formula, case, functional, Bader net atomic charge (NAC) of In [e], total ligand charge by Bader partitioning [e], Δz of the In atom (positive outward) [Å], d_min(In–surface) [Å], number of unbroken bonds between the In atom and the surface
InF3(01-12), "top In atom (originally bonded to 6 F) carrying 1 CH3CN, 1.17 nm² cell", r²SCAN+rVV10, 2.22, 0.12, 0.05, 2.05, 5